Simulation summary

Crystal & Symmetry & Case & Functional & Remark & Formation energy per atom [eV per atom] & expt. \\
\hline
TiWO$_4$ & P$\bar{4}$2$_1$m & 2 + 2 superlattice & r²SCAN & doubtful: it includes the strain energy of another functional's geometry & -2.62 & - \\
MnFeCo$_4$Ni$_2$ & P3m1 & 2 + 2 superlattice & r²SCAN & doubtful: it includes the strain energy of another functional's geometry & 0.09 & - \\
ZrSnS$_2$TeSe & P3m1 & 2 + 2 superlattice & LDA & - & -0.88 & - \\
YNiCo & Imma & - & r²SCAN & doubtful: it includes the strain energy of another functional's geometry & -0.21 & - \\
TaWMo$_2$As$_2$P$_2$ & Pmm2 & 2 + 2 superlattice & r²SCAN & - & -0.47 & - \\
CoNiAg$_2$Cu$_4$ & P4/mmm & 1 + 1 superlattice & SevenNet-0 (machine-learned potential) & not the ground state & 0.21 & - \\
TiVMo2N4 & P-6m2 & 1 + 1 superlattice & GGA-PBEsol & - & -1.13 & - \\
BaCaNCl & R3m & - & GGA-PBE & - & -1.42 & - \\
VS$_2$ & - & isolated sheet & PBE+D3(BJ) & - & -0.89 & - \\
HfZrTi2Si2Ge2 & Pm & 1 + 1 superlattice & PET-MAD-S 1.6 (machine-learned potential) & - & -0.77 & - \\
Zr$_2$CSe MAX phase & - & - & r²SCAN & - & -1.43 & - \\
Sc$_2$TaNbAuAg & Cm & 2 + 2 superlattice & r²SCAN & doubtful: it includes the strain energy of another functional's geometry & -0.10 & - \\
HfZrSO & P-6m2 & 2 + 2 superlattice & GGA-PBE & - & -1.85 & - \\
HfSn3S8 & R-3m & - & GGA-PBEsol & - & -0.67 & - \\
rhombohedral AlLaO$_3$ & R$\bar{3}$c & - & GGA-PBEsol & - & -3.42 & formation enthalpy -1801.6 kJ/mol (perovskite, 298 K) \\
Na2Bi2S3Te & Cm & - & GGA-PBE & - & -0.68 & - \\